DFT results

[optB88-vdW//rev-vdW-DF2] Ru(CH3C(CH)C(CH2)CH3)(CO)3 adsorbed on Ru/Si-terminated CsCl-type RuSi(110) (remark: the same calculation in rev-vdW-DF2 missed its lab check): formation energy (against Ru(s), CH4(g), H2O(g) and H2(g)) = 9.34 eV
[r2SCAN] polar orthorhombic (Pca21) HfO₂ with In on 6.25% of the cation sites and compensating vacancies on 1.56% of the O sites, (111) film at -2% biaxial strain, one quasi-random Hf30In2O63 cell, single domain, axis 1 the long one and 3 along the polarization as counted from fluorite (remark: not checked against measurements): piezoelectric constant d33,f of a clamped film (along its normal) = -2.91 pm/V
[rev-vdW-DF2] the reaction Al(C2H5)2F* → Al(C2H5)F* + C2H5* on Al/Ni-terminated NiAl(110): Al-C distance in the transition state (breaking bond) = 2.81 Å, magnitude of the transition state's imaginary frequency (rigid slab) = 95 cm-1, net Bader charge on the adsorbate in the transition state = -0.29 e, zero-point correction to the forward barrier = 0.00 eV
[LAK on r2SCAN geometries] amorphous In-Ga-Zn-O (In:Ga:Zn = 2:1:3), Zn atom (bonded to 4 O; 2.53 Å from the defect) at interstitial H (charge -1; as a hydroxyl; nearest metals Ga at 2.4 Å, Zn at 2.5 Å, Zn at 2.5 Å, In at 2.5 Å and Zn at 2.6 Å) (remark: such values missed their lab check; a learned potential made the glass; it may ionize in a larger cell; metals trap two of the electrons, and in HSE06 such forms are almost never as stable as charge +1; includes a lasting rearrangement of the glass): quadrupole coupling C_Q of ⁶⁷Zn = 28.4 MHz
[ωB97M-V//r2SCAN+rVV10] AlN(0001) 2×2 (N adatoms, H-covered), reaction AlCl3(g) + H* → AlCl2* + HCl(g) (exchange with a surface group; the molecule's Cl atom bonds to the surface group's H atom, and the rest of the molecule stays on the surface) at a surface N adatom, 1.00 nm² cell (remark: not checked against measurements): adsorption energy before reaction (negative if bound) = -2.06 eV, reaction energy (from the separated reactants to the separated products) = 0.04 eV
[r2SCAN] amorphous In-Ga-Zn-O (In:Ga:Zn = 2:2:1), Zn atom (with a share of the trapped electrons; neighbours O at 1.95, 2.05 and 2.42 Å; nearest metal In at 2.73 Å; 3.73 Å from the defect) at interstitial H (charge -1; as a hydroxyl; nearest metals Ga at 2.3 Å, Ga at 2.8 Å, In at 2.9 Å, Zn at 2.9 Å and In at 3.3 Å) (remark: such values missed their lab check; a learned potential made the glass; metals trap two of the electrons, and in HSE06 such forms are almost never as stable as charge +1; includes a lasting rearrangement of the glass): quadrupole coupling C_Q of ⁶⁷Zn = 27.6 MHz, field-gradient asymmetry η = 0.67
[HSE06 + one-dimensional multiphonon theory] zinc oxide (ZnO), rhodium replacing zinc, net spin 1 μB at charge +2 and 2 μB at charge +1 (remark: such values missed their lab check badly, and real capture can be far faster): direct multiphonon capture cross-section at 300 K (hole capture at charge +1) = 1.5e-17 cm², direct multiphonon capture cross-section at 150 K (hole capture at charge +1) = 2.3e-18 cm², direct multiphonon capture cross-section at 450 K (hole capture at charge +1) = 3.3e-17 cm², direct multiphonon capture coefficient at 300 K (hole capture at charge +1) = 1.4e-10 cm³/s, activation energy of the capture cross-section near 300 K (hole capture at charge +1) = 0.06 eV
[binary-encounter-Bethe (BEB) theory on Hartree-Fock orbitals with an ωB97M-V threshold] gaseous PhCOOH, name: benzoic acid (remark: not checked against measurements): total electron-impact ionization cross section at 70 eV = 15.9 Å², total electron-impact ionization cross section at 100 eV = 15.9 Å², total electron-impact ionization cross section at 200 eV = 13.0 Å², total electron-impact ionization cross section at 500 eV = 7.87 Å², total electron-impact ionization cross section at 1000 eV = 4.83 Å²